Calculated properties

At the DFT (r2SCAN) level, FeLi₃N₂ [No. 72] shows a CBM effective mass of 4.70 mₑ.

According to DFT (r2SCAN), Zn₂₃Er₆ [No. 225] has a nearest-neighbour spacing d(Zn–Zn) of 2.55 Å and a minimum erbium–zinc bond distance d_min of 3.04 Å.

According to r2SCAN+rVV10 shifted to the HSE06 gap, Ba5Sn2Te2 [Cmce] has a calculated excess of the optical onset over the energy gap of 0.02 eV, a photon energy hν at the 10 per micron onset of direct absorption of 1.33 eV, a direct absorption coefficient at 589 nm of 35 per μm and an ideal solar cell efficiency for a 0.5 μm thick absorber with direct absorption only of 25.8 %.

At the DFT (r2SCAN) level, LaAm₄O₁₀B₃ [No. 8] shows a net magnetic moment μ of 1.56 μB per atom.

According to hybrid DFT (HSE06), Sn₂InNaBr₆ [No. 1] has a calculated band gap of 3.15 eV.

According to DFT (r2SCAN), ZnSc₃C [No. 74] has a volume of 17.9 Å³/atom.

According to r2SCAN+rVV10, Sr5P8 [C2/m] has an energy spacing of the two uppermost valence bands of 0.28 eV.

According to DFT (r2SCAN), Zn₄Cu₅Mg [No. 123] has a colour parameter L* of 81, a CIE 1976 a* coordinate of 22, a CIELAB b* of 8 and a chroma C* of 23.

According to hybrid DFT (HSE06), K3BiTa2O9 [P-3m1] has a calculated band gap of 2.98 eV.

According to DFT (r2SCAN), LiZnInF6 [P42nm] has a volume of 11.9 Å³/atom.

According to DFT (r2SCAN), Al₂Pd₅Ta [No. 139] has a plasma frequency of 3.49 eV, an rms electron group velocity at E_F of 4.07 ×10⁵ m/s, a ρ_0 × λ of 18.6 ×10⁻¹⁶ Ω m², a smallest principal plasma frequency of 2.31 eV, a maximum plasma frequency of 3.95 eV and a product of resistivity and electron mean free path along the most favourable axis of 13.8 ×10⁻¹⁶ Ω m².

At the r2SCAN+rVV10 level, Ag2Au3S3 [C2] shows an incompressibility of 43 GPa.